detailed balance with unit sticking on r2SCAN+rVV10//rev-vdW-DF2 run on CH3I adsorbed on Al/Ir-terminated IrAl(110) (remark: the same calculation in rev-vdW-DF2 missed its lab check on binding energies) finished: log10 of the desorption rate constant in s⁻¹ (200 °C) = 4.4, log10 of the desorption rate constant in s⁻¹ (300 °C) = 6.2, log10 of the desorption rate constant in s⁻¹ (400 °C) = 7.5
rev-vdW-DF2 run on SiHOC(CH3)(CHC(CH3)(O))* on Cu(111) finished: net Bader charge on the adsorbate = 0.03 e, work function change on adsorption (one adsorbate per 0.9 nm²) = -1.05 eV, highest harmonic wavenumber of the adsorbate = 3091 cm-1
rev-vdW-DF2 run on surface reaction CHCHC_ads → CCHC_ads + H_ads on single-crystal Ru(0001) (remark: this method missed its lab check) finished: activation barrier from the adsorbed reactant = 0.65 eV
HISS run on α-quartz SiO2 (P3_221), substitutional C impurity at the O site (C_O), spin magnetic moments of 1 and 2 μB in charge states +1 and 0, respectively, metastable in charge state +1 (remark: one charge is never the lowest (negative U); such values missed their lab check) finished: relaxation energy (charge +1, from the geometry of charge 0) = 1.22 eV, Huang Rhys factor (charge +1, from the geometry of charge 0) = 25, effective phonon energy (charge +1, along the +1/0 configuration coordinate) = 40 meV, relaxation energy (charge 0, from the geometry of charge +1) = 1.34 eV, Huang Rhys factor (charge 0, from the geometry of charge +1) = 25, effective phonon energy (charge 0, along the +1/0 configuration coordinate) = 46 meV
ωB97M-V//r2SCAN+rVV10 run on amorphous Si3N4 surface with 4.3 NH2 nm⁻² and 4.3 NH nm⁻², reaction butanal → C4H8O* (in which the surface's Si-N bond parts), surface cell area 1.16 nm² (remark: not checked against measurements; its edge-sharing tetrahedra may be unusually reactive; one patch of a glass that a learned potential made; the slab has a lower form) finished: reaction energy (from the separated reactants to the adsorbed products) = -1.63 eV
r2SCAN+rVV10 run on dimerized Si(100)-(2×1) with one terminal Si-H bond per dimer atom, etch step (*Si)2(*SiH)Si(OH) + H2O(g) + NH3(g) → (*Si)(*SiH)Si(OH)2 + *SiH + NH3(g) (H2O breaking the Si-Si back bond, with NH3 as the proton's relay), cell area 1.18 nm² (remark: the saddle covers only a later part of the step) finished: lower bound on the transition state's imaginary frequency = 1071 cm-1
DD-RSH-CAM run on α-Ge, substitutional K (K_Ge) (remark: an unsure finite-size correction; a charge may not be stable; not converged with the cell's size; unreliable, as a larger cell changes the relaxation energy greatly; this method missed its lab check on levels) finished: mean phonon energy (hole capture at charge -2) = 17 meV
PBEsol on r2SCAN+rVV10 geometries run on a free-standing (100) film of 6 cation layers cut from polar orthorhombic (Pca21) ZrO2, polar axis c, 1×2 cell, bare, doped with 1 Al for Zr and 1 interstitial H per 51 Å² cell, dopants in the outermost cation layer (remark: not checked against measurements; the doped film is only metastable) finished: solution energy (taking up corundum and H2O and giving off monoclinic ZrO2) = -0.953 eV per Al, change on doping in the vacuum-level step (face near the dopants minus far face) = -0.08 eV